DFT results

Ag2ZnO4 (I41/a), holes / HSE06 + SOC / highest power factor over relaxation time (300 K): 22 ×10¹⁰ W/(m K² s) / highest power factor over relaxation time (600 K): 26 ×10¹⁰ W/(m K² s) / highest power factor over relaxation time (900 K): 26 ×10¹⁰ W/(m K² s)